## freestanding (001)-oriented monoclinic ZrO2 (P21/c) thin film with a thickness of 6 cation layers, H2O uptake: 2 per 27 Å² per face
HSE06 on r²SCAN+rVV10 geometries results
remark: the same calculation in r2SCAN+rVV10 missed its lab check
surface energy γ (mean of both faces, relative to the crystal and free H2O at 0 K): 0.02 J m-2
integral adsorption energy per H2O, starting from the uncovered film (negative for exothermic uptake): -1.219 eV

## gaseous 1,2,4-triazole, N atom (bonded to 2 C), molecule in isolation
r²SCAN ΔSCF on r²SCAN+rVV10 geometries results
N 1s binding energy (referenced to the vacuum level, calibrated to one measured line): 405.01 eV
N 1s core-level shift with respect to N bound to 3 H atoms in gaseous NH3: -0.51 eV
initial-state part of BE(N 1s) − BE(1s of N bonded to 3 H in NH3 gas): 0.60 eV
final-state component ΔE_final of the N 1s shift from N bonded to 3 H in NH3 gas: -1.11 eV

## Si(100)-(2×1) with H-Si-Si-H dimers versus OH-terminated amorphous SiO2 (4.1 groups/nm²), initial uptake of (1,3-cyclohexadiene)(p-cymene)ruthenium with no inhibitor, partial pressure of the precursor: 10 Pa
transition-state theory on rev-vdW-DF2//r²SCAN+rVV10 (no better than guessing on published processes) results
remark: this method missed its lab check on sticking probabilities; first steps on ideal surfaces, not a film's selectivity; one patch of a glass that a learned potential made; the limits are for a further step that takes 1 s or no time; the slab has a lower form; this approach missed its lab check on selectivity; uptake on H-terminated Si is rough; uptake on SiO2 may be too low
lower-bound log10 uptake selectivity (rate on H-terminated Si over rate on SiO2) at 150 °C: -11.0
lower-bound log10 uptake selectivity (rate on H-terminated Si over rate on SiO2) at 250 °C: -8.8
lower-bound log10 uptake selectivity (rate on H-terminated Si over rate on SiO2) at 350 °C: -7.1
upper bound of log₁₀ of the uptake rate on hydrogen-terminated silicon relative to SiO2 at 150 °C: 0.6
upper bound of log₁₀ of the uptake rate on hydrogen-terminated silicon relative to SiO2 at 250 °C: 3.3
upper bound of log₁₀ of the uptake rate on hydrogen-terminated silicon relative to SiO2 at 350 °C: 4.4

## amorphous gallium-zinc oxide (1:1 Ga:Zn), metal with a share of the trapped electrons at interstitial H (charge -1; with two electrons trapped on metals)
DFT-r2SCAN results
remark: such values missed their lab check; a learned potential made the glass; some sites may ionize in a larger cell; most sites include a lasting rearrangement of the glass; most sites are probably less stable than at charge +1
magnitude of the ⁶⁷Zn quadrupole coupling constant C_Q, averaged over 10 sites where the metal is Zn: 21.5 MHz
minimum magnitude of the ⁶⁷Zn quadrupolar coupling constant C_Q over 10 sites where that atom is Zn: 12.8 MHz
⁶⁷Zn NMR quadrupolar coupling magnitude abs(C_Q), highest of 10 Zn sites: 40.0 MHz
standard deviation (1σ) of the magnitude of the ⁶⁷Zn quadrupolar coupling constant C_Q over 10 Zn sites: 8.7 MHz
magnitude of the ⁷¹Ga quadrupole coupling constant C_Q, averaged over 6 sites where the metal is Ga: 25.3 MHz
minimum absolute ⁷¹Ga quadrupolar coupling constant C_Q among 6 sites where that atom is Ga: 19.4 MHz